r2SCAN+rVV10//rev-vdW-DF2 predicts that the sublimation 1/2 In2(C8H18As)2(Et)4(s) → InAsC12H28(g) (C8H18As has SMILES CC(C)(C)[As-]C(C)(C)C) (molecular crystal, space group P2/c, 2 formula units per primitive cell) (remark: the same calculation in rev-vdW-DF2 missed its lab check on differences between like compounds) has an electronic sublimation energy (no vibrational corrections) of 178.0 kJ mol⁻¹ and a heat of sublimation at 298 K (approximated as static energy − 2RT) of 173.0 kJ mol⁻¹.